r²SCAN predicts that a (100) slab of BiO3Y in Pnma, No. 62 (outermost layer 2 O, subsurface O) has a surface energy of 0.9 J/m2.
r²SCAN gives a (101) slab of CaMg3N4Si in I41/a, No. 88 (outermost layer Mg, subsurface Mg (out of MgN), MgN, N (out of MgN) and CaMg) an outer atoms move out from slab middle (Mg) of -0.34 Å.
r2SCAN+rVV10 predicts that Eu2I2Te in R-3m, No. 166 has a layer electron affinity of 3.87 eV, a layer net moment of 14 μB per formula unit, a layer thickness between outermost nuclei of 7.45 Å, a layer strain when freed of 0.0 %, a layer spacing in the crystal of 10.77 Å and a shortest contact between layers of 4.28 Å.
r2SCAN with HSE06 band edges gives Nb_Ti in Cu2Se3Ti in C2/m, No. 12 (remark: further charges may be stable) a zero phonon line (hole capture at charge 0) of 0.52 eV, a relaxation energy (hole capture at charge 0) of 0.12 eV, an emission peak if radiative (hole capture at charge 0) of 0.40 eV and an emission width at 300 K (hole capture at charge 0) of 0.18 eV.
r2SCAN+rVV10 on a learned potential's paths predicts that S migration by the vacancy mechanism in Ba2ZrS4 in I4/mmm (charge: -2, path: the easiest that leads in all three directions) has a migration barrier in all three directions of 1.21 eV.
r2SCAN with HSE06 band edges predicts that C_N in Ca4MgN6Si2 in Fddd, No. 70 (at (0.12, 0.49, 0.12), Wyckoff 16f, defect E_form minimized over allowed chemical potentials) (remark: further charges may be stable) has a formation energy with Fermi level in mid gap of 0.72 eV.
r²SCAN predicts that a (101) slab of C5NbZr4 in I4/mmm, No. 139 (outermost layer half a plane of Zr, subsurface C, Zr, C and Nb) has a work function of 3.2 eV.
r2SCAN with HSE06 band edges gives W_V in beta-AgO3V in Cm, No. 8 (Wyckoff site 2a, x = 0.42, y = 0, z = 0.64) (remark: further charges may be stable) a zero phonon line (hole capture at charge 0) of 2.34 eV, a relaxation energy (hole capture at charge 0) of 0.54 eV, a mean phonon energy (hole capture at charge 0) of 72 meV, a lower bound on the Huang Rhys factor (hole capture at charge 0) of 7.5, a classical barrier to nonradiative capture (hole capture at charge 0) of 1.50 eV and an emission peak if radiative (hole capture at charge 0) of 1.80 eV.